DFT results

[transition-state theory on optB88-vdW//r2SCAN+rVV10 (no better than guessing on published processes)] bare Cu(111) vs. methylated amorphous SiO2 standing in for SiOCH, σ(Si-CH3) = 2.8 nm⁻², σ(OH) = 1.4 nm⁻², initial uptake of HfCl4 after the inhibitor pyridine (100 Pa; a layer with a one-molecule gap in each cell wherever it stays), precursor at 10 Pa (remark: r2SCAN+rVV10 missed its lab check on sticking probabilities; first steps on ideal surfaces, not a film's selectivity; one patch of a glass that a learned potential made; the limits are for a further step that takes 1 s or no time; the slab may have a lower form; this approach missed its lab check on selectivity; uptake on Cu(111) is rough): lower limit of log10 of the uptake rate on Cu(111) over that on SiOCH (150 °C) = -8.0, lower limit of log10 of the uptake rate on Cu(111) over that on SiOCH (250 °C) = -9.0, lower limit of log10 of the uptake rate on Cu(111) over that on SiOCH (350 °C) = -9.5, upper limit of log10 of the uptake rate on Cu(111) over that on SiOCH (150 °C) = 0.1, upper limit of log10 of the uptake rate on Cu(111) over that on SiOCH (250 °C) = 0.5, upper limit of log10 of the uptake rate on Cu(111) over that on SiOCH (350 °C) = 1.0